First-principles data

We ran HSE06 hybrid DFT on low-density a-InGaZnO4 containing one V_O, ρ = 5.24 g cm⁻³ (O environment 2In + 2Zn, 3-site mean, EF at the conduction band edge, with respect to ½O2) (remark: a learned potential made the glass; not checked against measurements) and found that its E_form, charge state 0 is 3.38 eV. When Me2S adsorbed on α-cristobalite SiO2(101) with 4.9 single silanols per nm² (coverage 0.61 per nm², intact) is calculated with r²SCAN+rVV10 (remark: this method missed its lab check), the energy of adsorption, negative when adsorption is favorable is -0.63 eV. When the reaction cyclo[C(CH2CH3)CCHCHCH]* → cyclo[C(CHCH3)CCHCHCH]* + H* on Ru(10-15) is calculated with harmonic transition-state theory on r²SCAN+rVV10//rev-vdW-DF2 (remark: the same calculation in rev-vdW-DF2 missed its lab check on barriers), the 200 °C forward rate constant, log10(k/s⁻¹) is 8.8, the 300 °C forward rate constant, log10(k/s⁻¹) is 9.5, the 400 °C forward rate constant, log10(k/s⁻¹) is 10.0 and the log10 of the reverse rate constant in s⁻¹ at 300 °C, per site at unit coverages is 5.5.